HSE06 predicts that a V_O–F complex near the o-Hf0.5Zr0.5O2(100)/a-SiO2 interface (depth into orthorhombic Hf0.5Zr0.5O2 from interface 1: 3.0 Å) (remark: one site in one model; a nearby site is lower; a lower state of another sort isn't counted; not checked against measurements) has a binding energy (positive if bound) relative to interstitial F 3.5 Å into the orthorhombic Hf0.5Zr0.5O2 (Fermi level at the VBM of orthorhombic Hf0.5Zr0.5O2) of 3.23 eV and a binding energy (positive if bound) relative to interstitial F 3.5 Å into the orthorhombic Hf0.5Zr0.5O2 (Fermi level at mid-gap of orthorhombic Hf0.5Zr0.5O2) of 3.23 eV.